DFT (LDA) run on a 6-layer stack of MoS2 in AbA CaC AbA BcB CaC AbA stacking, sites lettered from the bottom, anions in capitals (remark: not checked against measurements) finished: valence band edge E_v relative to the vacuum above the top surface = -5.534 eV, E_CBM w.r.t. the vacuum above the top surface = -4.859 eV
rev-vdW-DF2 with spin-orbit coupling run on MoSe2 5-layer with stacking sequence AbA/BcB/CaC/BcB/CaC, sites lettered from the bottom, anions in capitals (remark: not checked against measurements) finished: E_v(Γ) vs. top-surface vacuum level = -5.236 eV, layer 1 character of the valence-band maximum (bottom layer = 1) = 3 %, layer 2 character of the valence-band maximum (bottom layer = 1) = 21 %, layer 3 character of the valence-band maximum (bottom layer = 1) = 43 %, layer 4 character of the valence-band maximum (bottom layer = 1) = 28 %, layer 5 character of the valence-band maximum (bottom layer = 1) = 6 %